Calculations on MgBr$_{2}$/HfSe$_{2}$ bilayer with r2SCAN+rVV10 with HSE06 band edges yield an electron barrier from the lower sheet into the upper of 2.62 eV. With r2SCAN+rVV10 with HSE06 band edges, we obtain for SnS/PtSe$_{2}$ bilayer an electron barrier from the lower sheet into the upper of 0.899 eV.